Calculated properties

| Formula | Space group | Case | measured | Functional | Result |
|---|---|---|---|---|---|
| LaNiCuZn | R3m, no. 160 | - | - | DFT (r2SCAN) | density 7.271 g/cm³; mean distance to the nearest neighbour 2.562 Å; lattice constant a 4.228 Å; lattice constant c 14.45 Å; mean distance from the La site to its 14 nearest neighbours 3.222 Å |
| NaLiTlSb | R3m, no. 160 | - | - | DFT (r2SCAN) | density 5.063 g/cm³; mean distance to the nearest neighbour 2.980 Å; lattice constant a 4.692 Å; mean distance from the Na site to its 11 nearest neighbours 3.514 Å |
| ZnLaSn | P4/nmm, no. 129 | - | - | DFT (r2SCAN) | density 6.828 g/cm³; mean distance to the nearest neighbour 2.962 Å; lattice constant a 4.728 Å; lattice constant c 7.027 Å; mean distance from the Zn site to its 12 nearest neighbours 3.120 Å |
| Y2CO | R-3m | - | - | DFT (r2SCAN) | density 5.574 g/cm³; mean distance to the nearest neighbour 2.470 Å; mean distance from C to its 6 nearest neighbours 2.456 Å |
| Zn₂AsN₃ | Cmc2₁, no. 36 | - | - | DFT (r2SCAN) | density 5.969 g/cm³; mean distance to the nearest neighbour 1.858 Å; lattice constant a 9.595 Å; lattice constant b 5.575 Å; lattice constant c 5.154 Å; mean distance from the As site to its 4 nearest neighbours 1.810 Å |
| Ta₂Al | P6₃/mmc, no. 194 | - | Ta2Al (P42/mnm): density = 12.774 g/cm³ (X-ray) | DFT (r2SCAN) | density 12.67 g/cm³; mean distance to the nearest neighbour 2.697 Å; lattice constant a 4.639 Å; lattice constant c 5.469 Å; mean distance from the Ta site to its first shell of neighbours 2.924 Å |
| CsCdGaCl₆ | P312, no. 149 | - | - | DFT (r2SCAN) | density 3.023 g/cm³; mean distance to the nearest neighbour 2.534 Å; lattice constant a 6.542 Å; lattice constant c 7.820 Å; mean distance from the Cd site to its 6 nearest neighbours 2.630 Å |
| SrZnS₂O₈ | P3̄m1, no. 164 | - | - | hybrid DFT (HSE06) | density 3.557 g/cm³; mean distance to the nearest neighbour 1.621 Å; lattice constant a 5.127 Å; lattice constant c 7.077 Å; mean distance from the Zn site to its 6 nearest neighbours 2.079 Å |
| Zr₄RuPd | P4/mmm, no. 123 | - | - | DFT (r2SCAN) | density 8.116 g/cm³; mean distance to the nearest neighbour 2.865 Å; lattice constant a 3.298 Å; lattice constant c 10.77 Å; mean distance from the Ru site to its 8 nearest neighbours 2.836 Å |
| BaSrAu | P2/m, no. 10 | - | - | DFT (r2SCAN) | density 5.026 g/cm³; mean distance to the nearest neighbour 3.175 Å; mean distance from Ba to its 3 nearest neighbours 3.222 Å; mean distance from Sr to its 3 nearest neighbours 3.165 Å |
| delafossite CuScO₂ | R3̄m, no. 166 | - | a = 3.22, c = 17.099 Å (delafossite) | DFT (r2SCAN) | density 4.548 g/cm³; mean distance to the nearest neighbour 1.902 Å; lattice constant a 3.224 Å; lattice constant c 17.10 Å; mean distance from Sc to its 6 nearest neighbours 2.123 Å |
| Li₅Pt | P6̄2m, no. 189 | - | - | DFT (r2SCAN) | density 4.175 g/cm³; mean distance to the nearest neighbour 2.649 Å; lattice constant a 4.856 Å; lattice constant c 4.475 Å; mean distance from the Pt site to its 12 nearest neighbours 2.739 Å |
| La2HfZn3In6 | C2/m | - | - | DFT (r2SCAN) | density 7.973 g/cm³; mean distance to the nearest neighbour 3.060 Å; lattice constant a 11.21 Å; lattice constant b 6.384 Å; lattice constant c 7.806 Å; β of the conventional cell 90.79 ° |
| CuPt₄ | I4/m, no. 87 | - | - | DFT (r2SCAN) | density 19.16 g/cm³; mean distance to the nearest neighbour 2.701 Å; lattice constant a 6.132 Å; lattice constant c 3.890 Å; mean distance from the Cu site to its 12 nearest neighbours 2.739 Å |
| Pd3Cu | Pmmm | - | - | DFT (r2SCAN) | density 11.21 g/cm³; mean distance to the nearest neighbour 2.664 Å; lattice constant a 2.733 Å; lattice constant b 3.827 Å; lattice constant c 5.420 Å; mean distance from the Pd site to its 12 nearest neighbours 2.721 Å |
| BSe | P63mc | - | - | r²SCAN+rVV10 | density 5.075 g/cm³; mean distance to the nearest neighbour 2.064 Å; lattice constant a 3.719 Å; lattice constant c 4.905 Å; shortest distance from B to another atom 2.064 Å |
| BiTaSe₄ | I4₁/a, no. 88 | - | - | DFT (r2SCAN) | density 7.033 g/cm³; mean distance to the nearest neighbour 2.508 Å; lattice constant a 6.590 Å; lattice constant c 15.35 Å; mean distance from the Se site to its first shell of neighbours 2.410 Å |
| Zr₃Te₃SSe₂ | Cm, no. 8 | - | - | r²SCAN+rVV10 | density 5.497 g/cm³; mean distance to the nearest neighbour 2.703 Å; lattice constant a 14.58 Å; lattice constant b 3.858 Å; lattice constant c 9.590 Å; β of the conventional cell 108.5 ° |
| ordered CuTlS₀.₅Te₁.₅ | C2, no. 5 | - | - | DFT (r2SCAN) | density 6.814 g/cm³; mean distance to the nearest neighbour 2.486 Å; lattice constant a 13.71 Å; lattice constant b 6.148 Å; lattice constant c 6.143 Å; β of the conventional cell 116.5 ° |
| YIrRh₂C | P4/mmm, no. 123 | - | - | DFT (r2SCAN) | density 11.46 g/cm³; mean distance to the nearest neighbour 2.242 Å; lattice constant a 4.220 Å; lattice constant c 4.060 Å; mean distance from the Ir site to its 2 nearest neighbours 2.030 Å |
| KHCl₂ | I4/mcm, no. 140 | - | - | DFT (r2SCAN) | density 1.965 g/cm³; mean distance to the nearest neighbour 1.981 Å; lattice constant a 6.919 Å; lattice constant c 7.838 Å; mean distance from the Cl site to its first shell of neighbours 1.556 Å |
| KNaF2 | R-3m | - | - | DFT (r2SCAN) | density 1.816 g/cm³; mean distance to the nearest neighbour 2.189 Å; lattice constant a 3.902 Å; lattice constant c 20.82 Å; mean distance from the Na site to its 2 nearest neighbours 2.028 Å |
| C15 NbCr₂ | - | uniaxial [110] strain of +1.2% | unstrained NbCr2 (Fd-3m): density = 7.7 g/cm³ | DFT (r2SCAN) | density 7.890 g/cm³; mean distance to the nearest neighbour 2.577 Å; shortest distance from Cr to its first shell of neighbours 2.439 Å; longest distance from Cr to its first shell of neighbours 2.474 Å; mean transverse strain -0.441 % |
| HfAuMg₂ | F4̄3m, no. 216 | - | - | DFT (r2SCAN) | density 9.235 g/cm³; mean distance to the nearest neighbour 2.915 Å; lattice constant a 6.731 Å; mean distance from the Mg site to its 8 nearest neighbours 2.915 Å |